According to PET-OMat-S (machine-learned potential), PdCrO2 [C2/m] (+3% uniaxial strain along [010]) (remark: doubtful: it relaxed to a cell whose proportions differ from the given one's by over 8%) has a total energy per atom referenced to zero strain of 5.740 meV per atom and a stress along the uniaxial loading direction (positive for tension) of 5.141 GPa.
At the MACE-MPA-0 (machine-learned potential) level, TaNb3Co8 [P-4m2] (-1% biaxial strain in the (001) plane) shows a total energy per atom referenced to zero strain of 2.294 meV per atom and a direction-averaged in-plane stress σip (positive for tension) of -2.916 GPa.